First-principles data

crystal; symmetry; system; method; remark; magnetization M [μ_B/atom]
(10-10)-oriented AgMnSe2 surface; P-3m1; 13.0 Å film; HSE06; -; 1.0
La3Mn4Sn4; Immm; -; PBEsol; not the ground state; 1.3
ScCo2; P63/mmc; (10-10) surface, 12.4 Å film; HSE03; -; 0.9
(0 0 1)-oriented LiUN2 surface; I4_1/amd; 8.3 Å film; PBEsol; -; 0.2
(1 1 1)-oriented L12 PtNi3 surface; Pm-3m; 6.2 Å film; HSEsol; -; 0.8
Fe4Pt4Ni; I4/mmm; (100) surface, 16.1 Å film; LDA; -; 1.5
(10-10)-oriented Hf2CrB6 surface; P6/mmm; 4.6 Å film; HSE06; -; 0.3
Ti2FeIr; P4/mmm; (110) surface, 6.3 Å film; PBEsol; -; 0.0